Computed values

MnCoPtNi in Pmm2, orthorhombic (+1% biaxial strain in the (100) plane) was studied in SevenNet-0 (machine-learned potential), where its E(ε) − E(0) equals 2.534 meV per atom and its average in-plane stress (tensile positive) equals 3.208 GPa. Within SevenNet-l3i5 (machine-learned potential), W2MoSi6 in C2/m, monoclinic (+2.4% uniaxial strain along [001]) is found to have an E(ε) − E(0) of 2.969 meV per atom and an axial stress under uniaxial loading (tensile positive) of 2.968 GPa. high quartz (SiO2) (+1.5% biaxial strain in the (0001) plane) was studied in PET-OMat-S (machine-learned potential), where its E(ε) − E(0) equals 2.919 meV per atom and its average in-plane stress (tensile positive) equals 2.236 GPa. LaYAl2O6 in R32, rhombohedral (-1% biaxial strain in the (0001) plane) was studied in SevenNet-0 (machine-learned potential), where its E(ε) − E(0) equals 2.737 meV per atom and its average in-plane stress (tensile positive) equals -4.091 GPa. LaLuAl2O6 in P-3m1 (+1.5% biaxial strain in the (11-20) plane) was studied in MACE-MPA-0 (machine-learned potential), where its E(ε) − E(0) equals 3.257 meV per atom and its average in-plane stress (tensile positive) equals 2.818 GPa. Within SevenNet-l3i5 (machine-learned potential), Pb2TiSnO6 in Pmm2, orthorhombic (+1.8% shear strain between [010] and [001]) is found to have an E(ε) − E(0) of 0.545 meV per atom and a tangential stress of 0.750 GPa. TiTaRe2 in Pmmm, orthorhombic (-1% biaxial strain in the (010) plane) was studied in PET-OMAD-S (machine-learned potential), where its E(ε) − E(0) equals 3.294 meV per atom and its average in-plane stress (tensile positive) equals -3.454 GPa. Within CHGNet 0.3.0 (machine-learned potential), CdZn3Te4 in P3m1, trigonal (-2.4% biaxial strain in the (0001) plane) is found to have an E(ε) − E(0) of 4.434 meV per atom and an average in-plane stress (tensile positive) of -1.026 GPa. Ba3ZrTi2O9 in P-3m1, trigonal (+1.5% shear strain between [0001] and [1-100]) was studied in rigid-ion Morse (force field), where its E(ε) − E(0) equals 0.761 meV per atom and its tangential stress equals 1.211 GPa. A sheet of GaSe (+0.8% biaxial strain in its plane) was studied in PBE, where its E(ε) − E(0) equals 0.843 meV per atom and its average in-plane stress (tensile positive) equals 0.656 N/m. TaZrSi2 in R-3m (-2% biaxial strain in the (0001) plane) was studied in WC (remark: doubtful: it includes the strain energy of another functional's geometry), where its E(ε) − E(0) equals 6.108 meV per atom. PbSnO3 in I4/m, tetragonal (-1% biaxial strain in the (001) plane) was studied in SevenNet-l3i5 (machine-learned potential), where its E(ε) − E(0) equals 0.603 meV per atom and its average in-plane stress (tensile positive) equals -0.546 GPa. cubic perovskite BaMoO3 in Pm-3m (+2% biaxial strain in the (110) plane) was studied in MACE-MPA-0 (machine-learned potential), where its E(ε) − E(0) equals 7.480 meV per atom and its average in-plane stress (tensile positive) equals 4.181 GPa. Si3Ge5 in Pm, monoclinic (+1% biaxial strain in the (010) plane) was studied in PBE, where its E(ε) − E(0) equals 2.273 meV per atom and its average in-plane stress (tensile positive) equals 1.618 GPa. KLiTe in P4/nmm, tetragonal (-1% biaxial strain in the (001) plane) was studied in PBE, where its E(ε) − E(0) equals 0.878 meV per atom and its average in-plane stress (tensile positive) equals -0.370 GPa. Within PET-OMat-S (machine-learned potential), trigonal PtBi2 in P31m, trigonal (-3% biaxial strain in the (0001) plane) is found to have an E(ε) − E(0) of 13.16 meV per atom and an average in-plane stress (tensile positive) of -2.517 GPa. Within LDA, Si3Ge2Sn in P3m1, trigonal (+2.4% biaxial strain in the (0001) plane) is found to have an E(ε) − E(0) of 13.61 meV per atom and an average in-plane stress (tensile positive) of 3.872 GPa. Within PBE, zinc-blende HgSe in F-43m (+2.4% biaxial strain in the (111) plane) is found to have an E(ε) − E(0) of 8.109 meV per atom and an average in-plane stress (tensile positive) of 1.739 GPa. ReAl6 in Cmcm, orthorhombic (+1.6% uniaxial strain along [100]) was studied in PET-OMAD-S (machine-learned potential), where its E(ε) − E(0) equals 2.242 meV per atom and its axial stress under uniaxial loading (tensile positive) equals 2.757 GPa. ZnSiN2 in R3m, rhombohedral (-0.8% biaxial strain in the (0001) plane) was studied in PET-MAD-S 1.6 (machine-learned potential), where its E(ε) − E(0) equals 1.733 meV per atom and its average in-plane stress (tensile positive) equals -3.364 GPa. Mg3Zn2O5 in R-3m, rhombohedral (-1.5% biaxial strain in the (0001) plane) was studied in rigid-ion Morse (force field), where its E(ε) − E(0) equals 4.956 meV per atom and its average in-plane stress (tensile positive) equals -5.827 GPa. Within PET-MAD-S 1.6 (machine-learned potential), MgPdF4 in Cmmm, orthorhombic (+1% biaxial strain in the (010) plane) is found to have an E(ε) − E(0) of 1.569 meV per atom and an average in-plane stress (tensile positive) of 1.965 GPa. Sc4InN5 in C2/m, monoclinic (+1% biaxial strain in the (001) plane) was studied in SevenNet-l3i5 (machine-learned potential), where its E(ε) − E(0) equals 2.743 meV per atom and its average in-plane stress (tensile positive) equals 3.638 GPa. Sn2Si3Ge5 in C2, monoclinic (-3% uniaxial strain along [100], other dimensions held) was studied in PBEsol, where its E(ε) − E(0) equals 9.250 meV per atom and its axial stress under uniaxial loading (tensile positive) equals -4.108 GPa. Within GFN1-xTB (tight binding), hexagonal-diamond Ge (-0.75% biaxial strain in the (0001) plane) is found to have an E(ε) − E(0) of 1.285 meV per atom and an average in-plane stress (tensile positive) of -1.125 GPa. NiCuAl2 in P2/m (-1% biaxial strain in the (001) plane) was studied in PET-OMat-S (machine-learned potential), where its E(ε) − E(0) equals 2.128 meV per atom and its average in-plane stress (tensile positive) equals -2.687 GPa. HgZn3S3Te in Cm, monoclinic (+0.75% uniaxial strain along [001]) was studied in Stillinger-Weber (force field), where its E(ε) − E(0) equals 0.327 meV per atom and its axial stress under uniaxial loading (tensile positive) equals 0.605 GPa. Within PET-OMAD-S (machine-learned potential), InB2N3 in Cm, monoclinic (+1.5% shear strain between [100] and [010]) is found to have an E(ε) − E(0) of 1.156 meV per atom and a tangential stress of 2.280 GPa. A two-dimensional structure of PtAsF (+1.5% uniaxial strain in its plane, at right angles to a shortest lattice vector) was studied in PET-OMat-S (machine-learned potential), where its E(ε) − E(0) equals 0.819 meV per atom and its 2D uniaxial stress σ (positive in tension) equals 0.521 N/m. GaAl7As8 in P-4m2, tetragonal (+1% biaxial strain in the (001) plane) was studied in PBE, where its E(ε) − E(0) equals 1.531 meV per atom and its average in-plane stress (tensile positive) equals 1.036 GPa. cubic CdF2 (-4.5% uniaxial strain along [110]) was studied in PBEsol, where its E(ε) − E(0) equals 6.572 meV per atom and its axial stress under uniaxial loading (tensile positive) equals -3.413 GPa. Within PET-MAD-S 1.6 (machine-learned potential), millerite (NiS) in R3m, rhombohedral (+2% biaxial strain in the (0001) plane, other dimensions held) is found to have an E(ε) − E(0) of 9.349 meV per atom and an average in-plane stress (tensile positive) of 5.088 GPa.